reaction Rh(acac)* + O* → Rh* + CH3C(O)2CHC(CH3)O* on Rh(211), acac: acetylacetonate by rev-vdW-DF2 -> length of the breaking Rh-O bond in the transition state 3.25 Å, TS C···O distance (bond formation) 1.87 Å, absolute value of the transition-state imaginary frequency, frozen slab 199 cm^-1, Bader charge on the adsorbate in the transition state (net) -1.14 e, ZPE correction to the forward barrier -0.02 eV